First-principles data

| Compound | Space group | System | Functional | Remark | Result |
|---|---|---|---|---|---|
| monoclinic HfO2 | P21/c | In on Hf's site next to Sn on Hf's site, charge 0, spin 1/2, about C1 symmetry | PBEsol on HSE06 geometries | a lower, rearranged state exists | total hafnium spin population -0.04 electrons; total indium spin population 0.00 electrons; total oxygen spin population 1.04 electrons; total tin spin population 0.00 electrons |
| α-quartz SiO2(10-10) at 7.6 vicinal silanol groups/nm² | - | etch step (*O)3SiF + HF(g) + NH3(g) → (*O)2SiF2 + *OH + NH3(g) (HF breaking the Si-O back bond, with NH3 as the proton's relay), simulation box with 1.31 nm² in-plane area | r2SCAN+rVV10 | not checked against measurements; a proton is already shared or passed in the adsorbed state; the reference surface relaxed to a lower form | co-adsorption energy of the two reactant molecules (negative if bound) -2.10 eV |